Computed values

* Sb₂Se₂Te (R3̄m): r2SCAN+D3(BJ) (remark: without LO-TO splitting) highest zone-center phonon 197 cm-1
* LaPd₄Au (Cmmm): PBEsol (remark: without LO-TO splitting) highest zone-center phonon 262 cm-1
* BaSnTeO₆ (P6̄c2), cell parameters taken from BaGeTeO₆: r²SCAN (remark: without LO-TO splitting) highest zone-center phonon 759 cm-1
* La₂Al₂O₂Se₃S (Pmc2₁), cell parameters taken from La₂Ga₂O₂Se₃S: SevenNet-0 (machine-learned potential) (remark: without LO-TO splitting) highest zone-center phonon 698 cm-1
* KAuF6 (R-3), on the lattice of RbAuF6: r2SCAN+D3(BJ)-ATM (remark: without LO-TO splitting) highest zone-center phonon 620 cm-1
* BeCu₂SiS₄ (I4̄2m), biaxial ε∥ = +3%, (100) plane: r2SCAN+D4 (remark: without LO-TO splitting) highest zone-center phonon 569 cm-1
* HfTa₃C₂N₂ (P3m1): PBEsol (remark: without LO-TO splitting) highest zone-center phonon 601 cm-1
* L12 Pt₃Al, +1.6% (110) biaxial strain, out-of-plane dimension fixed: r²SCAN (remark: without LO-TO splitting) highest zone-center phonon 196 cm-1
* chalcopyrite CuBSe2 (I-42d), +3% uniaxial strain along [110], other dimensions held: PBEsol (remark: without LO-TO splitting) highest zone-center phonon 574 cm-1
* V₃Cu (Cmmm), 20 GPa: r²SCAN (remark: without LO-TO splitting) highest zone-center phonon 332 cm-1
* CaNb2Pt2 (I4/mmm): HSE06 (remark: without LO-TO splitting) highest zone-center phonon 210 cm-1
* Cd₄S₂SeTe (R3m), [11̄00] axis strained by +1.5%, remaining dimensions unchanged: Stillinger-Weber (force field) (remark: without LO-TO splitting) highest zone-center phonon 357 cm-1
* Rb₂HfCl₂I₄ (C2/m), +1% axial strain in the [100] direction: r²SCAN (remark: without LO-TO splitting) highest zone-center phonon 291 cm-1
* Ga₂Al₃P₄As (Imm2): r²SCAN (remark: without LO-TO splitting) highest zone-center phonon 467 cm-1
* Ba₃Ca₃Bi₂SbH₃ (R32), 2 GPa: HSE06 (remark: without LO-TO splitting) highest zone-center phonon 898 cm-1
* NaK₂Br₃ (I4/mmm): PET-MAD-S 1.6 (machine-learned potential) (remark: without LO-TO splitting) highest zone-center phonon 141 cm-1
* NaCa2CsCl6 (R3): PET-MAD-S 1.6+D3(BJ) (machine-learned potential) (remark: without LO-TO splitting) highest zone-center phonon 278 cm-1
* HfTiAu2 (P4mm), -1.5% biaxial strain in the (001) plane: PBEsol (remark: without LO-TO splitting) highest zone-center phonon 257 cm-1
* MgCd₅Se₄Te₂ (P31m): r²SCAN (remark: without LO-TO splitting) highest zone-center phonon 261 cm-1
* dimanganese boride (Mn₂B) (I4/mcm): PET-OMat-S (machine-learned potential) (remark: without LO-TO splitting) highest zone-center phonon 605 cm-1
* InAl₂GaAs₂Sb₂ (Pm), biaxial ε∥ = +1.5%, (010) plane: PET-OMAD-S (machine-learned potential) (remark: without LO-TO splitting) highest zone-center phonon 330 cm-1
* In3GaSb2As6 (P3m1), on the lattice of In3GaAl2As6: PBEsol (remark: without LO-TO splitting) highest zone-center phonon 275 cm-1
* Ba₂ZrFeO₆ (Fm3̄m): PET-OMat-S (machine-learned potential) (remark: without LO-TO splitting) highest zone-center phonon 612 cm-1
* Ti₂VGe₆ (C222): PET-MAD-S 1.6 (machine-learned potential) (remark: without LO-TO splitting) highest zone-center phonon 292 cm-1
* Sc₃HfZr₂Ni₆ (C2/m): r²SCAN (remark: without LO-TO splitting) highest zone-center phonon 242 cm-1
* Y₂ScInN₄ (Cmmm), 2 GPa: r²SCAN (remark: without LO-TO splitting) highest zone-center phonon 639 cm-1
* Ga₆PAs₅ (P3m1): PET-MAD-S 1.6+D3(BJ) (machine-learned potential) (remark: without LO-TO splitting) highest zone-center phonon 361 cm-1
* 1T-ZrTe2 (P-3m1), +3% uniaxial strain along [1-100]: LDA (remark: without LO-TO splitting) highest zone-center phonon 219 cm-1
* CsKIn₂Pb₂ (P4mm), strained +2.25% in shear between [100] and [001]: PBEsol (remark: without LO-TO splitting) highest zone-center phonon 126 cm-1
* Y₂S₂Te (Immm): PBEsol (remark: without LO-TO splitting) highest zone-center phonon 306 cm-1
* LiScTe₂ (P3̄m1): PBEsol (remark: without LO-TO splitting) highest zone-center phonon 314 cm-1
* Nb₅Pb₃ (Cmmm): r²SCAN (remark: without LO-TO splitting) highest zone-center phonon 222 cm-1